Calculated properties

Crystal	Symmetry	Functional	Result
Ce₂O₆Pa	Immm	DFT-r2SCAN	on-site magnetic moment m_Ce 0.50 μ_B
BaPdAsO6	P312	DFT-r2SCAN	on-site magnetic moment m_Pd 0.23 μ_B; on-site magnetic moment m_O 0.11 μ_B
F₇NpRb₃	Cm	r2SCAN+U	on-site magnetic moment m_Np 2.60 μ_B
PScZr	Pnma	DFT-r2SCAN	on-site magnetic moment m_Sc 0.07 μ_B